With r²SCAN shifted to the HSE06 gap, we obtain for BaPbC2O6 (space group C2/c) a threshold energy for direct absorption of 1 per micrometer of 6.00 eV, a computed blueshift of the absorption onset from the bandgap of 0.10 eV, a threshold energy for direct absorption of 10 per micrometer of 6.19 eV, a direct-transition absorption coefficient α(589 nm) of 0.00 per μm and an ideal PCE at 0.5 μm absorber thickness (direct transitions only) of 0.0 %. Calculations on Nb3Na2Cl9 (space group C2/m) with DFT (r2SCAN) yield a band gap pressure coefficient of -26.7 meV/GPa, a computed ∂Eg/∂(ln V) of 0.58 eV, a computed aV (lowest direct gap) of 0.42 eV and a bulk modulus of elasticity of 21.8 GPa. Calculations on LaSb2O6 (space group P-31m) with DFT (r2SCAN) yield a n(La 5d) per atom summed over filled states of 1.0, an occupied La 5d band center relative to the Fermi level of -6.29 eV, a n(La 4f) per atom summed over filled states of 0.2, an occupied La 4f band center relative to the Fermi level of -4.79 eV, a n(Sb 5s) per atom summed over filled states of 1.0 and an occupied Sb 5s band center relative to the Fermi level of -10.01 eV. Calculations on CsCuPaTe4 (space group P21/m) with r²SCAN+rVV10 yield a copper 3d density of states at the Fermi energy per eV per copper atom of 0.040, a protactinium 6d density of states at the Fermi energy per eV per protactinium atom of 0.041, a protactinium 5f density of states at the Fermi energy per eV per protactinium atom of 0.72, a tellurium 5s density of states at the Fermi energy per eV per tellurium atom of 0.004 and a tellurium 5p density of states at the Fermi energy per eV per tellurium atom of 0.081. Calculations on ZnBa2F6 (space group I4/mmm) with DFT (r2SCAN) yield a Zn quadrupolar coupling magnitude of 17.0 MHz and a maximum zinc nuclear quadrupole resonance (NQR) frequency of 5.11 MHz. Calculations on Ti3N (space group P6322) with DFT (r2SCAN) (remark: metallic, and in good metals electrons carry most of the heat) yield an electronic heat conductivity λe at 300 K by the Wiedemann–Franz–Lorenz law of 8.5 W/mK, a K/G of 2.20, a longitudinal sound velocity of 7.55 km s⁻¹, a shear-wave speed cs of 4.02 km s⁻¹, a Debye sound velocity vD of 4.49 km s⁻¹, a θD of 557 K and a theoretical minimum κL of 1.5 W/mK. Calculations on CdSrTl2Cl6 (space group R-3) with r²SCAN+rVV10 yield a density of states effective mass for electrons of 1.7 m_0, a NC (300 K) of 5.7e+19 per cm³, an energy separation between the two lowest conduction bands of 0.24 eV, an effective hole mass of 2.7 m_0, a hole DOS effective mass of 2.4 m_0 and an effective valence band density of states (300 K) of 9.5e+19 per cm³. Calculations on Au2CuLa8 (space group C2/m) with DFT (r2SCAN) yield a R(450 nm) of 63 %, a R(550 nm) of 67 %, a R(633 nm) of 68 % and a R(650 nm) of 68 %. With r²SCAN+rVV10, we obtain for NbTe3 (space group P21/m) a niobium 4d density of states at the Fermi energy per eV per niobium atom of 0.45, a tellurium 5s density of states at the Fermi energy per eV per tellurium atom of 0.006 and a tellurium 5p density of states at the Fermi energy per eV per tellurium atom of 0.12. With r²SCAN+U, we obtain for TiTa3P6O24 (space group P1) a magnetic moment at the Ti site of 0.72 μ_B. With DFT (r2SCAN), we obtain for Sc4CSb2 (space group I4/mmm) an imaginary part of the interband dielectric function at 3 eV of 12 and an imaginary part of the interband dielectric function at 5 eV of 9.2. Calculations on MoSc3Na3O8 (space group C2/m) with r²SCAN+U yield a magnetic moment of 0.00 Bohr magnetons per atom. Calculations on CaMnRuAs2 (space group I-4m2) with r²SCAN + spin-orbit coupling yield a magnetocrystalline anisotropy coefficient of 0.24 MJ/m³ and a magnetic anisotropy energy (MAE) of 0.14 meV per magnetic atom. Calculations on Zr4Pt (space group I4/m) with DFT (r2SCAN) yield a R(450 nm) of 56 %, a R(550 nm) of 58 %, a R(633 nm) of 62 % and a R(650 nm) of 63 %. Calculations on ordered Zr2In0.5Al0.5 (space group C2/m) with DFT (r2SCAN) yield a colour parameter L* of 77, a CIELAB a* of 2, a b* (CIELAB color) of -2 and a chroma C* of 3. With r²SCAN+rVV10, we obtain for Bi2AuSr4 (space group R-3m) a rigidity modulus of 17.2 GPa, a Young's modulus (Y) of 43.9 GPa, a Poisson ratio of 0.28, a mass per unit volume of 6.43 g/cm³, a bulk modulus of elasticity of 32.6 GPa and an A^U of 0.14. With DFT (r2SCAN), we obtain for ordered MnGa0.5Al0.5 (space group P4/mmm) (remark: metallic, and in good metals electrons carry most of the heat) a K/G of 1.35, a longitudinal sound velocity of 5.72 km s⁻¹, a shear-wave speed cs of 3.49 km s⁻¹, a Debye sound velocity vD of 3.85 km s⁻¹, a θD of 476 K and a theoretical minimum κL of 1.2 W/mK. With DFT (r2SCAN), we obtain for WYN3 (space group Cmcm) a bulk modulus B0 of 156 GPa. With DFT (r2SCAN), we obtain for In5IrTh (space group P4/mmm) a free-carrier plasma energy without interband screening of 4.97 eV, a minimum unscreened ħω_p over polarizations of 3.65 eV, a lowest bulk plasmon energy of 12.54 eV, a percentage of solar radiation absorbed by an opaque slab of 41 %, a visible light transmittance of a 10 nm film of 21 % and a bandwidth of hyperbolic dispersion of 0.00 eV. Calculations on WNb2TaTe8 (space group Imm2) with r²SCAN+rVV10 yield a V/N of 27.0 Å3/atom. With DFT (r2SCAN), we obtain for PuLi2Rb2O4 (space group C2/m) a computed band-gap energy of 1.53 eV. With r²SCAN+U, we obtain for Fe3Pa(BO3)4 (space group P1) a density of states effective mass for electrons of 18 m_0, a NC (300 K) of 2e+21 per cm³, a CB1–CB2 separation within the CBM spin channel of 0.00 eV, an opposite-spin CB edge relative to the overall CB minimum of 0.04 eV, a hole DOS effective mass of 20 m_0 and an effective valence band density of states (300 K) of 2.2e+21 per cm³. Calculations on InTlNa2I6 (space group R3) with r²SCAN+rVV10 yield an electric field gradient Vzz at Tl of 1.17 ×10²¹ V/m², an EFG asymmetry parameter η at the Tl site of 0.00, an electric field gradient Vzz at In of -0.193 ×10²¹ V/m², an EFG asymmetry parameter η at the In site of 0.00, an In quadrupolar coupling magnitude of 3.61 MHz and a maximum indium nuclear quadrupole resonance (NQR) frequency of 0.601 MHz. Calculations on Y2MnO8As (space group I-4m2) with r²SCAN+U yield a rigidity modulus of 55.1 GPa, a Young's modulus (Y) of 146 GPa, a Poisson ratio of 0.32, a mass per unit volume of 4.61 g/cm³, a bulk modulus of elasticity of 134 GPa and an A^U of 2.3. Calculations on NiFeLa2Ge4 (space group Amm2) with DFT (r2SCAN) yield a product of resistivity and electron mean free path along the least favourable axis of 40.5 ×10⁻¹⁶ Ω m². Calculations on Al4Au2YSi (space group P4/nmm) with DFT (r2SCAN) yield a V/N of 18.4 Å3/atom. With DFT (r2SCAN), we obtain for Co3Fe (space group Immm) a colour parameter L* of 76, a CIELAB a* of 0.00, a b* (CIELAB color) of -2 and a chroma C* of 2. Calculations on Ca2ZnSnF8 (space group P2/m) with DFT (r2SCAN) yield an energy separation between the two highest valence bands of 2.39 eV. Calculations on La3Al4Si6 (space group P-3m1) with DFT (r2SCAN) yield a ΔHf of -0.52 eV per atom. With DFT (r2SCAN), we obtain for ZnPd6Co (space group P4/mmm) a magnetic moment at the Co site of 2.31 μ_B. With r²SCAN+rVV10, we obtain for PtSrSb (space group P6_3/mmc) an elastic tensor component C11 of 148 GPa, an elastic tensor component C12 of 104 GPa, an elastic tensor component C13 of 37.0 GPa, an elastic tensor component C33 of 71.0 GPa and an elastic tensor component C44 of 27.6 GPa. With DFT (r2SCAN), we obtain for TiTa3Mn2 (space group P4/mmm) an ωp of 4.74 eV, a root-mean-square Fermi velocity of 4.75 ×10⁵ m/s, a bulk resistivity × electron mean free path of 10.6 ×10⁻¹⁶ Ω m², a minimum plasma energy ħω_p of 3.29 eV, an ωp,max of 5.31 eV and a ρλ along the most favorable axis of 8.41 ×10⁻¹⁶ Ω m².